SiH3SiHSiH3 adsorbed on (112)-oriented, Si-terminated tetragonal MoSi2 after prior adsorption of 8.1 Cl atoms/nm², periodic surface cell of 1.24 square nanometres
functional: rev-vdW-DF2
remark: this method missed its lab check on clean surfaces; the surface itself rearranges; the layer rearranges into a higher form than its reference, and a lower one may exist; the layer has a lower arrangement that the search missed; may include a further rebuilding of the surface
formation energy (against SiH4(g) and H2(g)): -0.32 eV
change in adsorption energy from the clean surface (positive if weaker): 0.76 eV